r²SCAN gives N on O's site in rutile GeO2 in P42/mnm (net spin 0 μB at charge +3 and 1 μB at charge +2) (remark: it has rearranged away from the named sites; one charge is never the lowest (negative U); the same atoms are lower as another defect; one vibration describes it poorly; one charge would lose its carrier to a band; from an extrapolated curve; such values missed their lab check) a Huang–Rhys factor S for relaxation in charge state +3 from the geometry of charge state +2 of 27 and a Huang–Rhys factor S for relaxation in charge state +2 from the geometry of charge state +3 of 110.
HISS gives a carbon dopant on an oxygen site in ZnO (total spin moment of 0 μB in the +6 charge state and 1 μB in the +5 charge state, with a metastable structure in the +6 charge state) (remark: one charge is never the lowest (negative U); an unsure charge correction; one vibration describes it poorly; such values missed their lab check) a Huang–Rhys factor S for relaxation in charge state +6 from the geometry of charge state +5 of 86, an effective phonon energy ħΩ in charge state +6, along the +6/+5 configuration coordinate of 18 meV and an effective phonon energy ħΩ in charge state +5, along the +6/+5 configuration coordinate of 17 meV.
r²SCAN gives a zinc dopant on an indium site paired with an indium monovacancy in bixbyite In2O3 (first In site 6-coordinate by O, mean 2.18 Å, second In site 6-coordinate by O, mean 2.19 Å, spin-only moments 0 μB (charge -2) and 1 μB (charge -3), charge -2 in a higher-lying local minimum) (remark: one charge is never the lowest (negative U); a lower electronic state was found; the pair isn't bound at some charges; one vibration describes it poorly; such values missed their lab check) a Huang–Rhys factor S for relaxation in charge state -2 from the geometry of charge state -3 of 20, an effective phonon energy ħΩ in charge state -2, along the -2/-3 configuration coordinate of 50 meV and an effective phonon energy ħΩ in charge state -3, along the -2/-3 configuration coordinate of 29 meV.
HISS predicts that a zinc dopant on a gallium site paired with a gallium monovacancy in GaAs (spin magnetic moments of 2 and 1 μB in charge states 0 and -1, respectively) (remark: the same atoms are lower as another defect; it has rearranged away from the named sites; one vibration describes it poorly; such values missed their lab check) has a Huang–Rhys factor S for relaxation in charge state 0 from the geometry of charge state -1 of 40, an effective phonon energy ħΩ in charge state 0, along the 0/-1 configuration coordinate of 15 meV, a Huang–Rhys factor S for relaxation in charge state -1 from the geometry of charge state 0 of 43, an effective phonon energy ħΩ in charge state -1, along the 0/-1 configuration coordinate of 16 meV, a free-to-bound emission linewidth at 0 K (electron capture in charge state 0) of 0.07 eV and a PL FWHM (0 K, hole capture, initial charge -1) of 0.08 eV.
HSE06 gives an oxygen monovacancy in theta-Al2O3 in C2/m, no. 12 (O site surrounded by 3 Al atoms averaging 1.83 Å away, m_tot(q = +2) = 0 μB, m_tot(q = +1) = 1 μB) (remark: one charge is never the lowest (negative U); one vibration describes it poorly; such values missed their lab check) a Huang–Rhys factor S for relaxation in charge state +2 from the geometry of charge state +1 of 61, an effective phonon energy ħΩ in charge state +2, along the +2/+1 configuration coordinate of 37 meV, a Huang–Rhys factor S for relaxation in charge state +1 from the geometry of charge state +2 of 51, an effective phonon energy ħΩ in charge state +1, along the +2/+1 configuration coordinate of 39 meV, a free-to-bound emission linewidth at 0 K (electron capture in charge state +2) of 0.49 eV and a PL FWHM (0 K, hole capture, initial charge +1) of 0.62 eV.
DD-r2SCAN predicts that an oxygen interstitial in ferroelectric orthorhombic HfO2 (total spin moment of 0 μB in the +2 charge state and 1 μB in the +1 charge state, with a metastable structure in the +2 charge state) (remark: a lower electronic state was found; one charge is never the lowest (negative U); one vibration describes it poorly; such values missed their lab check) has a Huang–Rhys factor S for relaxation in charge state +2 from the geometry of charge state +1 of 27, an effective phonon energy ħΩ in charge state +2, along the +2/+1 configuration coordinate of 52 meV, a Huang–Rhys factor S for relaxation in charge state +1 from the geometry of charge state +2 of 170, an effective phonon energy ħΩ in charge state +1, along the +2/+1 configuration coordinate of 26 meV and a free-to-bound emission linewidth at 0 K (electron capture in charge state +2) of 1.04 eV.
HISS predicts that an oxygen dopant on a nitrogen site paired with a sulfur dopant on a nitrogen site in GaN (spin magnetic moments of 1 and 0 μB in charge states +1 and 0, respectively) (remark: one charge is never the lowest (negative U); the pair isn't bound at some charges; one vibration describes it poorly; such values missed their lab check) has a Huang–Rhys factor S for relaxation in charge state +1 from the geometry of charge state 0 of 48, an effective phonon energy ħΩ in charge state +1, along the +1/0 configuration coordinate of 27 meV, a Huang–Rhys factor S for relaxation in charge state 0 from the geometry of charge state +1 of 34, an effective phonon energy ħΩ in charge state 0, along the +1/0 configuration coordinate of 29 meV and a PL FWHM (0 K, hole capture, initial charge 0) of 0.46 eV.
HSE06 gives an arsenic dopant on a zirconium site in monoclinic ZrO2 in P21/c, no. 14 (spin magnetic moments of 0 and 1 μB in charge states +1 and 0, respectively) (remark: one charge is never the lowest (negative U); one vibration describes it poorly; such values missed their lab check) a Huang–Rhys factor S for relaxation in charge state +1 from the geometry of charge state 0 of 45, an effective phonon energy ħΩ in charge state +1, along the +1/0 configuration coordinate of 43 meV, a Huang–Rhys factor S for relaxation in charge state 0 from the geometry of charge state +1 of 66 and an effective phonon energy ħΩ in charge state 0, along the +1/0 configuration coordinate of 28 meV.
HSE06 predicts that a vacancy of Sc in cubic Sc2O3 in Ia-3 (on the Sc site with 6 O neighbours at a mean 2.12 Å, net spin 0 μB at charge -1 and 1 μB at charge -2, in a metastable form at charge -2) (remark: one charge is never the lowest (negative U); a lower electronic state was found; one vibration describes it poorly; such values missed their lab check) has a Huang–Rhys factor S for relaxation in charge state -1 from the geometry of charge state -2 of 24, an effective phonon energy ħΩ in charge state -1, along the -1/-2 configuration coordinate of 112 meV, a Huang–Rhys factor S for relaxation in charge state -2 from the geometry of charge state -1 of 86 and an effective phonon energy ħΩ in charge state -2, along the -1/-2 configuration coordinate of 44 meV.
HISS gives C on Si's site next to Ge on Si's site in alpha-quartz SiO2 in P3221 (net spin 1 μB at charge +1 and 0 μB at charge 0) (remark: one vibration describes it poorly; from an extrapolated curve; such values missed their lab check) a Huang–Rhys factor S for relaxation in charge state +1 from the geometry of charge state 0 of 87.
r²SCAN predicts that a nitrogen dopant on an oxygen site paired with a silicon dopant on a gallium site in InGaZnO4 in P2/m, no. 10 (cation-ordered structure, O site coordinated by 2 Ga + 2 Zn, average distance 2.03 Å, total magnetic moment 0 μB for q = +2 and 1 μB for q = +1, metastable configuration for q = +2) (remark: one charge would lose its carrier to a band; one vibration describes it poorly; from an extrapolated curve; such values missed their lab check) has a Huang–Rhys factor S for relaxation in charge state +2 from the geometry of charge state +1 of 9.8 and a Huang–Rhys factor S for relaxation in charge state +1 from the geometry of charge state +2 of 130.